compound  symmetry  case  functional  result
Sc$_{2}$ZnIn  P4/mmm  under +6.75% shear between [100] and [001]  rMS-RPBEl  density of states within about 0.2 eV of the Fermi level 0.735 states/eV per atom; mean Fermi velocity 3.114 10⁵ m/s; energy relative to the unstrained cell 20.82 meV/atom; shear stress 4.555 GPa
Er$_{3}$InO  Pm-3m  -  PBEsol  density of states within about 0.2 eV of the Fermi level 2.602 states/eV per atom; spin polarisation near the Fermi level -93.36 %; largest spin moment on one atom 2.419 μB
Ta$_{2}$V$_{2}$CN$_{3}$  P3m1  -  SCAN  density of states within about 0.2 eV of the Fermi level 0.407 states/eV per atom
CsCl-type RuAl  -  uniaxially strained by -4.5% along [111]  r2SCAN-L  density of states within about 0.2 eV of the Fermi level 0.771 states/eV per atom; mean Fermi velocity 5.571 10⁵ m/s; Drude plasma energy (mean over directions) 7.823 eV; Drude plasma energy (in the basal plane) 7.764 eV; Drude plasma energy (along c) 7.941 eV; resistivity times mean free path, ρλ (mean over directions) 5.601 10⁻¹⁶ Ω m²